DFT-PBEsol run on CsKZrF6 (P312, #149), (10-10) biaxial strain, ε = -4.5% finished: average volume per atom = 21.8 Å³/atom
r2SCAN+rVV10 run on Ba3SrBi2O (Immm) finished: ΔE_f = -1.74 eV/atom
vdW-DF-cx run on Cd2PbS3 (P6_3mc, #186) finished: m_e* = 0.33 mₑ
r2SCAN+SOC run on Pb4Cd2Se5Te (P-3m1) finished: average volume per atom = 28.0 Å³/atom
optPBE-vdW run on KHSe (R3m, #160) (remark: without LO-TO splitting) finished: ω_max(Γ) = 2239 cm^-1
DFT-r2SCAN run on TiTaCo2Si2 (Amm2), -2.4% biaxial strain in the (010) plane finished: lowest zone-center optical phonon frequency (negative if imaginary) = 100.6 cm^-1
DFT-PBEsol run on V3Pd4 (P6/mmm, #191) finished: ΔE_f = -0.19 eV/atom
DFT-PBEsol run on PdNiGe (P4/nmm, #129), +1% axial strain along [001] at fixed cross-section finished: mean density of states in a window of roughly ±0.2 eV centred on E_F = 0.175 states/eV per atom, ħω_p (directional average) = 3.268 eV, ab-plane unscreened plasma frequency = 3.309 eV, Drude plasma frequency for light polarized along c = 3.184 eV, direction-averaged resistivity scaling figure of merit (ρ_0λ) = 28.43 10⁻¹⁶ Ω m², in-plane ρλ product = 26.73 10⁻¹⁶ Ω m²
SevenNet-l3i5 (machine-learned potential) run on MoGeSi (F222, #22) finished: average volume per atom = 14.6 Å³/atom
PBEsol+DMFT run on NbWSiC3 (P3m1) finished: maximum dynamically screened moment of a d shell in the paramagnetic state = 0.086 Bohr magnetons, maximum equal-time d-shell moment = 1.621 Bohr magnetons, quasiparticle mass enhancement = 1.030
DFT-HSE06 run on Ag3VTe4 (P-43m, #215) (remark: without LO-TO splitting) finished: ω_max(Γ) = 269 cm^-1
SevenNet-l3i5 (machine-learned potential) run on Ga2CO (P-4m2, #115) finished: average volume per atom = 12.5 Å³/atom